Computed values

compound & functional & remark & calculated insulator gap [eV] \\
\hline
a-Zr$_{0.9}$Ba$_{0.1}$O$_{1.9}$/GaN heterojunction & dielectric-dependent PBE0 & a learned potential made the glass & 5.57 \\